We ran DFT (r2SCAN) on GaSb (F-43m) (under a constant hydrostatic pressure of 4 GPa, in tension along [100], other stresses relaxed, stress and strain counted from the hydrostatic state) and found that its interatomic distance of the most elongated Ga-Sb neighbor pair at 0% strain in tension is 2.600 Å, its interatomic distance of the most elongated Ga-Sb neighbor pair at 1% strain in tension is 2.603 Å, its interatomic distance of the most elongated Ga-Sb neighbor pair at 2.5% strain in tension is 2.608 Å, its interatomic distance of the most elongated Ga-Sb neighbor pair at 5% strain in tension is 2.617 Å, its interatomic distance of the most elongated Ga-Sb neighbor pair at 7.5% strain in tension is 2.629 Å and its interatomic distance of the most elongated Ga-Sb neighbor pair at 10% strain in tension is 2.642 Å.